At the HSE06 (relaxed in HSE06) + transition-state theory with r2SCAN prefactors level, interstitial H in amorphous In-Ga-Zn oxide (In:Ga:Zn = 2:3:1) (remark: a learned potential made the glass; the activation energy is too high, to judge by measurements) shows a sample-to-sample σ of the diffusion activation energy E_a(D), charge +1, temperature range 100–400 °C of 0.15 eV. According to DD-PBE0 + transition-state theory with r2SCAN prefactors, vacant O site in amorphous In–Zn oxide (In:Zn = 1:1) (remark: a learned potential made the glass; not checked against measurements) has a sample-to-sample σ of the diffusion activation energy E_a(D), charge +2, temperature range 100–400 °C of 0.19 eV. According to r2SCAN + transition-state theory, oxygen vacancy in amorphous indium–gallium–zinc oxide (In:Ga:Zn atomic ratio 1:3:2) (remark: a learned potential made the glass; not checked against measurements) has a sample-to-sample σ of the diffusion activation energy E_a(D), charge +2, temperature range 100–400 °C of 0.21 eV. According to r2SCAN + transition-state theory, hydrogen interstitial (H_i) in a-In-Ga-Zn-O with In:Ga:Zn = 2:1:2 (remark: a learned potential made the glass; the activation energy is too high, to judge by measurements) has a sample-to-sample σ of the diffusion activation energy E_a(D), charge +1, temperature range 100–400 °C of 0.18 eV. At the r2SCAN + transition-state theory level, hydrogen interstitial (H_i) in a-In-Ga-Zn-O with In:Ga:Zn = 10:1:1 (remark: a learned potential made the glass; the activation energy is too high, to judge by measurements) shows a sample-to-sample σ of the diffusion activation energy E_a(D), charge +1, temperature range 100–400 °C of 0.16 eV. According to r2SCAN + transition-state theory, vacant O site in amorphous In–Zn oxide (In:Zn = 1:3) (remark: a learned potential made the glass; not checked against measurements) has a sample-to-sample σ of the diffusion activation energy E_a(D), charge +2, temperature range 100–400 °C of 0.26 eV. According to HSE06 + transition-state theory with r2SCAN prefactors, H_i defect in amorphous In-Zn oxide, cation ratio In:Zn = 5:1 (remark: a learned potential made the glass; the activation energy is too high, to judge by measurements) has a sample-to-sample σ of the diffusion activation energy E_a(D), charge +1, temperature range 100–400 °C of 0.13 eV. According to HISS + transition-state theory with r2SCAN prefactors, interstitial H in amorphous Ga-Zn oxide (Ga:Zn = 2:1) (remark: a learned potential made the glass; the activation energy is too high, to judge by measurements) has a sample-to-sample σ of the diffusion activation energy E_a(D), charge +1, temperature range 100–400 °C of 0.19 eV. According to HSE06 + transition-state theory with r2SCAN prefactors, an O vacancy in amorphous In2O3 (remark: a learned potential made the glass; not checked against measurements) has a sample-to-sample σ of the diffusion activation energy E_a(D), charge +2, temperature range 100–400 °C of 0.26 eV. According to DD-PBE0 + transition-state theory with r2SCAN prefactors, vacant O site in amorphous InGaZnO4 (270 K/ps quench) (remark: a learned potential made the glass; not checked against measurements) has a sample-to-sample σ of the diffusion activation energy E_a(D), charge +2, temperature range 100–400 °C of 0.31 eV. According to HISS + transition-state theory with r2SCAN prefactors, oxygen vacancy in amorphous indium–gallium–zinc oxide (In:Ga:Zn atomic ratio 1:1:4) (remark: a learned potential made the glass; not checked against measurements) has a sample-to-sample σ of the diffusion activation energy E_a(D), charge +2, temperature range 100–400 °C of 0.18 eV. At the HSE06 + transition-state theory with r2SCAN prefactors level, an O vacancy in amorphous In-Ga-Zn oxide (In:Ga:Zn = 3:1:1) (remark: a learned potential made the glass; not checked against measurements) shows a sample-to-sample σ of the diffusion activation energy E_a(D), charge +2, temperature range 100–400 °C of 0.36 eV.